According to HSE06 on r2SCAN geometries, an O atom (bonded to 2 In and 2 Zn at 1.90 to 2.35 Å) in InGaZnO4 in the amorphous state (defect-free quenched configuration #8) (remark: such values missed their lab check; a learned potential made the glass) has a ¹⁷O quadrupole coupling C_Q (eQV_zz/h) of 3.08 MHz.
According to LAK on r2SCAN geometries, an O atom (bonded to 4 In; 3.53 Å from the defect) at interstitial H (charge -1; as H on metal; nearest metals In at 1.9 Å, In at 2.0 Å, In at 2.9 Å, In at 3.0 Å and In at 3.2 Å) in amorphous In2O3 (remark: such values missed their lab check; a learned potential made the glass; usually not the lowest form at this charge; the sign means little, as η is near 1) has a ¹⁷O quadrupole coupling C_Q (eQV_zz/h) of -1.48 MHz.